{"compound": "AgGa2AsSe2", "space_group": "I-4m2", "method": "r2SCANh", "volume [Å³ per atom]": 24.1}
{"compound": "ScZr30Sn18Si5", "space_group": "R-3m", "method": "r2SCAN meta-GGA", "volume [Å³ per atom]": 21.5}
{"compound": "La3Au4In7", "space_group": "C2/m", "method": "r2SCAN meta-GGA", "volume [Å³ per atom]": 24.4}
{"compound": "Ni15Zn4Al", "space_group": "P4/mmm", "method": "r2SCAN meta-GGA", "volume [Å³ per atom]": 11.0}